* MnP-type NiSi (Pnma), (100) surface, 12.8 Å film: PBE+D2 work function 4.8 eV [measured: NiSi (Pnma): work function = 4.82 eV]
* MoSeTe (P3m1): rev-vdW-DF2 energy of formation -0.4 eV per atom
* Zr4GeC3 (P-43m): PBE volume 19 Å³ per atom
* ZrPtSe3Te (P3m1): PBE+D3(BJ) density of states within about 0.4 eV of the Fermi level 0.262 states/eV per atom